We ran r²SCAN on Zr5Al [P-62m, no. 189] and found that its formation energy is -0.14 eV per atom.
When Na4Ag [I41/a] is calculated with r²SCAN, the formation energy is 0.05 eV per atom.